formula  case  method  remark  result
gas-phase reaction NbF5(PH3) → NbF5 + PH3  -  PBE0-D3(BJ)  not checked against measurements  bond dissociation enthalpy, ΔH_298 48.4 kJ mol⁻¹; reaction entropy at 298 K and 1 bar 141 J/(mol K)
gas-phase reaction Zr(NMe2)3(OtBu) → Zr(NMe2)2(OtBu) + NMe2  -  r2SCAN-D4//PBE0-D3(BJ)  not checked against measurements  bond dissociation enthalpy, ΔH_298 340.5 kJ mol⁻¹
gas-phase reaction Ni(hfac)2 → Ni(hfac) + hfac  hfac: hexafluoroacetylacetonato  PBE0-D3(BJ)  not checked against measurements; a ground state's spin is unsure  bond dissociation enthalpy, ΔH_298 375.9 kJ mol⁻¹; reaction entropy at 298 K and 1 bar 207 J/(mol K)
gas-phase reaction Si(CF3)(OMe)3 → Si(OMe)3 + CF3  -  r2SCAN-D4//PBE0-D3(BJ)  -  bond dissociation enthalpy, ΔH_298 357.8 kJ mol⁻¹